First-principles data

HSE06 run on CsInGa2 (#44) finished: calculated Eg (direct) = 0.67 eV
diffusion Monte Carlo on cohesion (with LDA's fixed nodes) run on (BrF5)(ClF5) (Cm) finished: DMC cohesive energy = 1.58 eV/atom